Simulation summary

N12 predicts that a (110) film of Au5CuBi4 (about 12 Å thick, with Sb for the outermost Bi) has a WF of 4.22 eV.
HSE gives S_Se (site 1 of 2) in Pd3CuSe6 (space group R3) (1-in-24 replacement) a DOS within ~0.4 eV of E_F of 0.309 states/eV per atom.